Q: What does r²SCAN give for an additional O atom in a-Ru46W28N26 (mean over cells) (remark: not checked against measurements; the glass itself settled at a site, which makes this unsure; a most stable site has a host atom moved to another place, and a lower one may have been missed; leaves out a cell with no converged saddle; a learned potential made the glass)?
A: The quantum zero-point correction to the diffusion activation energy is -0.02 eV.